Calculated properties

Within RPBE//r2SCAN+rVV10, the etch step (*Ge)GeH2(OH) → *GeH + GeH(OH)(g) (GeH(OH) leaving) on (111) surface of germanium with every outermost atom terminated by a single hydrogen atom (1.25 nm² supercell) (remark: r2SCAN+rVV10 missed its lab check on barriers) is found to have an activation barrier of 1.52 eV and an overall barrier (largest rise from any state to a later one, desorption included) of 1.52 eV.

Within RPBE//r2SCAN+rVV10, the reaction N-TiBr3* + NH3 → N-TiBr2(NH2)* + HBr (co-reactant's ligand exchange; following N-H* + TiBr4 → N-TiBr3* + HBr; the grafted Ti is bonded to one N and two NH of the surface) on TiN(111), with a full layer of NH in the places of the next N (surface cell area 0.93 nm²) (remark: r2SCAN+rVV10 missed its lab check on barriers; a higher saddle may lie on the way; a lower path may exist) is found to have an activation barrier (from the adsorbed state) of 1.63 eV, a transition-state energy (relative to the separated reactants) of 1.32 eV, a reverse barrier (from the adsorbed products) of 0.18 eV and an overall barrier (largest rise from any state to a later one, desorption included) of 1.63 eV.

Within r2SCAN+rVV10, the etch step HF(g) → F (on 1 In) + H (on 1 O) (HF splitting its H-F bond, starting over In and O) on fluorinated (111) facet of bixbyite In₂O₃ carrying 10.1 F per square nanometre (surface unit cell of 1.78 nm²) (remark: not checked against measurements; a higher saddle may lie on the way; the surface has many forms, and lower ones may exist) is found to have an activation barrier (from the adsorbed state) of 0.62 eV, a transition-state energy (relative to the separated reactants) of -0.52 eV and a reverse barrier of 0.13 eV.

Within RPBE//r2SCAN+rVV10, the ligand transfer F* + BF2Cl → Cl* + BF3, which hands Cl to a top Si atom (originally bonded to 3 O and 1 F) on F-covered α-cristobalite SiO₂(101), 4.9 F per nm² (surface unit cell of 1.63 nm²) (remark: r2SCAN+rVV10 missed its lab check on barriers) is found to have an activation barrier (from the adsorbed state) of 1.41 eV, a transition-state energy (relative to the separated reactants) of 1.57 eV, a reverse barrier (from the adsorbed products) of 1.46 eV and an overall barrier (largest rise from any state to a later one, desorption included) of 1.57 eV.

Within r2SCAN+rVV10, the ligand transfer Cl* + CH3COOH → CH3COO* + HCl, which hands CH3COO to a top Cu atom (originally bonded to 3 Cl) on CuCl(110) (1.60 nm² cell) (remark: this method missed its lab check on barriers; no saddle was found; the ligand ends on another atom; the product has a lower form; the whole slab distorted, so it may not be the real surface) is found to have an activation barrier (from the adsorbed state) of 1.62 eV.

Within HSE06-D3(BJ)//r2SCAN+rVV10, the reaction N-H* + SnMe4 → N-SnMe3* + CH4 (first ligand exchange) on β-Si3N4(0001) with 6.0 NH2 and 6.0 NH per nm² (1.50 nm² cell) (remark: r2SCAN+rVV10 missed its lab check on barriers) is found to have an activation barrier (from the adsorbed state) of 1.90 eV, a transition-state energy (relative to the separated reactants) of 1.34 eV, a reverse barrier (from the adsorbed products) of 2.27 eV and an overall barrier (largest rise from any state to a later one, desorption included) of 1.90 eV.

Within r2SCAN+rVV10, the reaction Se-Se + HCl → Se-Cl + H-Se of one molecule with one Se-Se bond in vitreous GeSe₂ (for the bond with the lowest-energy transition state found) (remark: barely checked against measurements; a learned potential made the glass; probably about 0.2 eV too low, to judge by coupled cluster on molecules; the attacked bond doesn't fully break) is found to have an activation barrier (from the molecule's lowest state beside the bond) of 1.40 eV.

Within HSE06-D3(BJ)//r2SCAN+rVV10 with a ωB97M-V cluster correction, the reaction AlCH3(g) + H* → AlH(CH3)* (insertion in a surface bond) at a surface Si atom on hydrogen-covered (11-20) surface of 4H-SiC (1.07 nm² surface cell) (remark: not checked against measurements) is found to have an activation barrier (from the adsorbed state) of 1.33 eV, a transition-state energy (relative to the separated reactants) of 0.77 eV, a reverse barrier of 1.86 eV and an overall barrier (largest rise from any state to a later one) of 1.33 eV.

The reaction Nb-O + CH3OH → Nb-OCH3 + H-O of one molecule with one Nb-O bond in vitreous Nb₂O₅ (at a typical 2.15 Å bond making Nb–O–Nb angles of 118° and 131°, target Nb bonded to 6 O, leaving O to 3 Nb) was studied in PBE0-D3(BJ) on r2SCAN+rVV10 geometries (remark: barely checked against measurements; a learned potential made the glass; other bonds change too; probably about 0.2 eV too low, to judge by coupled cluster on molecules; the search is unsure in glasses with a metal; includes the molecule's move from another atom, where it may react more easily; the attacked bond doesn't fully break), where its activation barrier (from the molecule's lowest state beside the bond) equals 1.42 eV.

The reaction Si-C + CH3OH → Si-OCH3 + H-C of one molecule with one Si-C bond in a-SiBCN (8 at.% H, Si₂₈B₂₄N₅₄C₈H₁₀ supercell) (single typical site: bond length 1.9 Å, Si under attack with 2 N and 2 C neighbors, departing C with 2 B and 2 Si neighbors and angles to the bond of 95°, 115° and 130°) was studied in r2SCAN on r2SCAN+rVV10 geometries (remark: barely checked against measurements; the glass is a bond-switching model; other bonds change too; this glass's gap and easiest reactions may be those of defects; probably about 0.2 eV too low, to judge by coupled cluster on molecules; includes the molecule's move from another atom, where it may react more easily; the attacked bond doesn't fully break), where its activation barrier (from the molecule's lowest state beside the bond) equals 2.62 eV.

The reaction SbH3(g) → SbH2* + H* (dissociative adsorption) at two neighbouring atoms of a step's edge (bare Si and bare Si) on otherwise H-covered Si(001)-2×1 with unrebonded SB steps (4.73 nm² cell) was studied in r2SCAN+rVV10 (remark: this method missed its lab check on barriers; a spin crossing wasn't calculated; no saddle was found; the barrier from the intact adsorbed state is unknown), where its activation barrier (from the start of the path) equals 0.00 eV.

The etch step SF6(g) → 2 F (each on 1 Ni) + SF4 (on 1 Ni), where the SF4 is held only through its F, with no bond from its S to the surface (SF6 breaking its S-F bond) on bare NiO(100) (1.38 nm² cell) was studied in rev-vdW-DF2//r2SCAN+rVV10 (remark: not checked against measurements; a barrierless path may exist; a spin crossing wasn't calculated; a structure isn't fully relaxed; its electronic state is in doubt; no Hubbard U), where its activation barrier (from the adsorbed state) equals -0.06 eV, its transition-state energy (relative to the separated reactants) equals -0.27 eV, its reverse barrier equals 1.98 eV and its overall barrier (largest rise from any state to a later one) equals 0.00 eV.